First-principles data

Task: estimate the DFT (PBEsol) result for a neutral Al vacancy (next to 4 Cu) in Pt₃Cu₂Al₁₀ [I4/mmm, No. 139] (pure-element reservoirs, 30-atom supercell).
Answer: defect formation energy 2.3 eV

Task: estimate the DFT (PBEsol) result for a neutral Rh-on-Mg antisite defect in Mg₂RhGa [P6₃/mmc, No. 194] (pure-element reservoirs, 32-atom supercell).
Answer: defect formation energy -0.4 eV

Q: What does DFT-LDA give for a neutral Ga vacancy (site 2 of 3) in Ga₃BN₂As₂ [Cm, No. 8] (pure-element reservoirs, 32-atom supercell) (remark: doubtful: it includes the strain energy of another functional's geometry)?
A: The defect formation energy is 2.6 eV.

Task: estimate the optPBE-vdW result for a neutral N interstitial in CaNiRuGe2 [I-4m2] (25-atom cell, from the pure elements) (remark: doubtful: it includes the strain energy of another functional's geometry).
Answer: defect formation energy 0.7 eV